Calculated properties

Formula; Space group; System; Method; Result
rhombohedral Ge3C; R3m; -; PET-OMAD-S (machine-learned potential); lowest zone-centre optic mode frequency (negative when imaginary) 80.53 cm-1
tetragonal Ta3Au2; I4/mmm; -; GGA-PBEsol; lowest zone-centre optic mode frequency (negative when imaginary) 95.44 cm-1
SrPt5; P6/mmm; +2.4% biaxial strain in the (10-10) plane; CHGNet 0.3.0 (machine-learned potential); lowest zone-centre optic mode frequency (negative when imaginary) 44.14 cm-1
rhombohedral ZrSHCl; R3m; -1.2% uniaxial strain along [1-100]; HSE06+D3(BJ); lowest zone-centre optic mode frequency (negative when imaginary) 197.7 cm-1
Al5P2As3; Imm2; -; r²SCAN; "lowest zone-centre optic mode frequency (negative when imaginary) 83.88 cm-1; mean κ_lat (T = 300 K) 47.47 W/mK; average lattice thermal conductivity of the isotopically pure crystal at room temperature 47.47 W/mK"
tetragonal BaTa2O6; P4/mmm; on the lattice of SrTa2O6; MACE-MPA-0 (machine-learned potential); lowest zone-centre optic mode frequency (negative when imaginary) 62.34 cm-1
rhombohedral Ta2Nb2C3; R3m; -; GGA-PBEsol; "lowest zone-centre optic mode frequency (negative when imaginary) 74.54 cm-1; phonon-limited in-plane resistivity ρab at room temperature 62.57 μΩ-cm; e-ph resistivity at room temperature (I ∥ c) 85.47 μΩ-cm; electron-phonon coupling strength λ 0.502; electron mean free path at room temperature 4.338 nm"
tetragonal ordered Zr0.25Ti0.75Au; P4mm; -; GGA-PBEsol; "lowest zone-centre optic mode frequency (negative when imaginary) 48.62 cm-1; phonon-limited in-plane resistivity ρab at room temperature 17.34 μΩ-cm; e-ph resistivity at room temperature (I ∥ c) 32.35 μΩ-cm; electron mean free path at room temperature 7.904 nm"